formula, case, functional, remark, result
F-43m GaAs host with carbon incorporated at 3.7% of the gallium lattice positions (8.1×10²⁰ cm⁻³), "neutral dopants in a periodic supercell, undoped r2SCAN lattice parameters, without SOC", LAK on r2SCAN geometries, not checked against measurements; one dopant per cell can't show mixed charge states, number of free carriers per dopant in the host's bands 0.00
bare Pt(111), "reaction MoO2Cl2 → MoO2Cl* + Cl*, 1.07 nm² cell, gas at 10 Pa", transition-state theory on rev-vdW-DF2//r2SCAN+rVV10, this method missed its lab check on sticking probabilities; a higher saddle may lie on the way; a lower path may exist; its electronic state is in doubt, log10 of the reverse rate constant in s⁻¹ (250 °C) 10.4
a-In2O3, "O atom (bonded to 4 In at 2.17 to 2.27 Å), quenched structure 4, no defects", r2SCAN with semicore states, such values missed their lab check; a learned potential made the glass, quadrupole coupling C_Q of ¹⁷O 2.59 MHz
homogeneous gas reaction in which MoI4 oxidatively adds SiH4 to afford MoH(SiH3)I4, -, ωB97M-V//ωB97X-D3(BJ), "this method missed its lab check on activation energies; part of the path wasn't followed, so the barrier may be higher", "transition-state enthalpy at 298 K (relative to the separated reactants, singlet path) 170.1 kJ/mol"
individual Nb adatom on top of the second pseudomorphic Nb layer on Ta(110), -, transition-state theory on RPBE with r2SCAN+rVV10's prefactor, not checked against measurements; functionals disagree on its spin; the added element's arrangement is assumed, rate per path of hopping in the easiest direction (25 °C) 2e+08 s⁻¹; rate per path of hopping in the easiest direction (100 °C) 1.2e+09 s⁻¹; rate per path of hopping in the easiest direction (250 °C) 9.7e+09 s⁻¹; rate per path of hopping in the easiest direction (400 °C) 3.1e+10 s⁻¹
the reaction SiClF3* → SiClF2* + F* on Si/Ti-terminated C54-TiSi2(131) (axes a < b < c), -, harmonic transition-state theory on r2SCAN+rVV10//rev-vdW-DF2, the same calculation in rev-vdW-DF2 missed its lab check on barriers; DFT didn't follow the whole path, "log10 of the forward rate constant in s⁻¹ (200 °C) 9.7; log10 of the forward rate constant in s⁻¹ (300 °C) 10.2; log10 of the forward rate constant in s⁻¹ (400 °C) 10.5; log10 of the backward rate constant in s⁻¹ (300 °C, per site at unit coverages) -5.6; log10 of the reaction probability per collision from the gas (300 °C) -0.3"
InGaZnO4 (R3m) with W on 6.25% of the In sites (7.7×10²⁰ cm⁻³), "crystal with Ga and Zn in separate layers, periodic array of neutral dopants, at the undoped r2SCAN lattice, site symmetry 3m, no spin-orbit coupling", r2SCAN, "not checked against measurements; dopant states pin the Fermi level, so the carrier count is an estimate", "dopant scattering potential for electrons (rms matrix element times cell volume, between states 0.60 Å⁻¹ apart and 1.09 eV from the band edge) 44 eV Å³"
hydrogen–yttrium neutral-atom pair in isolation, "pair energy minus the sum of the isolated-atom energies, lowest state found", scalar-relativistic Hartree-Fock, not checked against measurements, interaction energy (0.6 Å apart) 66.39 eV; interaction energy (0.7 Å apart) 40.46 eV; interaction energy (0.8 Å apart) 25.32 eV; interaction energy (0.9 Å apart) 16.12 eV; interaction energy (1 Å apart) 10.25 eV; interaction energy (1.1 Å apart) 6.315 eV